| formula | space group | case | theory | result |
|---|---|---|---|---|
| Zr3Al3C5 | P63/mmc | neutral Zr vacancy, site 4f at 1/3 2/3 0.6, Zr-rich | r2SCAN meta-GGA | E_f (unrelaxed) 8.32 eV; Δμ_tot 0.0 μ_B |
| V6C5 | P3_112, no. 151 | neutral point defect Vac(V), site 6c at 0.47 0.22 0.25, V-rich | r2SCAN meta-GGA | E_f (unrelaxed) 4.51 eV; Δμ_tot 0.0 μ_B |
| Ag2CdSnSe2S2 | Fmm2, no. 42 | neutral point defect V(Se), Se-rich | r2SCAN+rVV10 | E_f (unrelaxed) 2.60 eV; Δμ_tot 0.0 μ_B |
| RbZn4(BO3)3 | P2/c, no. 13 | neutral point defect V(B), site 4g at 0.19 0.15 0.95, B-rich | r2SCAN meta-GGA | E_f (unrelaxed) 10.86 eV; Δμ_tot 1 μ_B |
| double perovskite La2ZnRhO6 | - | neutral point defect V(O), site 4e at 0.26 0.72 0.46, O-rich | r2SCAN meta-GGA | E_f (unrelaxed) 3.69 eV; Δμ_tot -2 μ_B |
| Ba3Ca2Si2N6 | C2/c, no. 15 | neutral point defect V(Ca), Ca-rich | r2SCAN meta-GGA | E_f (unrelaxed) 6.35 eV |
| Zn3BeS4 | I-42m, no. 121 | neutral point defect V(S), S-rich | r2SCAN meta-GGA | E_f (unrelaxed) 4.80 eV; Δμ_tot 0.0 μ_B |
| infinite-layer CaCuO2 | - | neutral point defect V(Ca), Ca-rich | r2SCAN meta-GGA | E_f (unrelaxed) 8.71 eV; Δμ_tot 0.0 μ_B |